Calculated properties

crystal; space group; theory; result
Zr2Tc; Cmcm, orthorhombic; r2SCAN; "optical reflectivity R at 450 nm 55 %; optical reflectivity R at 550 nm 54 %; optical reflectivity R at 633 nm 52 %; optical reflectivity R at 650 nm 53 %"
Rb2KNa3Br6; C2/m; r2SCAN+rVV10; "magnitude of e²qQ/h at the K site 1.48 MHz; highest nuclear quadrupole resonance frequency of potassium 0.751 MHz"
LaSc2NiIr2Sn3; Amm2, orthorhombic; r2SCAN; "PDOS(EF) of lanthanum 5d orbitals per eV per atom of La 0.35; PDOS(EF) of lanthanum 4f orbitals per eV per atom of La 0.060; PDOS(EF) of scandium 3d orbitals per eV per atom of Sc 0.36; PDOS(EF) of nickel 3d orbitals per eV per atom of Ni 0.27; PDOS(EF) of iridium 5d orbitals per eV per atom of Ir 0.42; PDOS(EF) of tin 5s orbitals per eV per atom of Sn 0.023"
CaMgSnO4; Imma, orthorhombic; r2SCAN; "elastic stiffness constant C11 185 GPa; elastic stiffness constant C12 69.3 GPa; elastic stiffness constant C13 117 GPa; elastic stiffness constant C22 241 GPa; elastic stiffness constant C23 113 GPa; elastic stiffness constant C33 151 GPa"
CrHf3Se8; R-3m, rhombohedral; r2SCAN+rVV10; magnetization M 0.00 μB per atom
Y6Ru2Ag; Immm, orthorhombic; r2SCAN; "interband contribution to ε2 at 0.5 eV 72; interband contribution to ε2 at 0.75 eV 46; interband contribution to ε2 at 1 eV 36; interband contribution to ε2 at 1.25 eV 34; interband contribution to ε2 at 1.5 eV 24; interband contribution to ε2 at 2 eV 20"
potassium trichlorostannate; R3c, rhombohedral; r2SCAN+rVV10; ΔEf -1.64 eV/atom
CaScNi2Al4; Amm2; r2SCAN; "optical reflectivity R at 450 nm 54 %; optical reflectivity R at 550 nm 53 %; optical reflectivity R at 633 nm 53 %; optical reflectivity R at 650 nm 53 %"